DFT results

gaseous MoOCl(NMe2), name: chloro(dimethylamido)oxomolybdenum by ωB97M-V//ωB97X-D3(BJ) -> proportion of Mo 4d character in the extra electron's orbital in the optimised anion structure 70 %, proportion of Mo 5s character in the extra electron's orbital in the optimised anion structure 24 %, r_rms (added-electron orbital, anion at its optimized geometry) 1.6 Å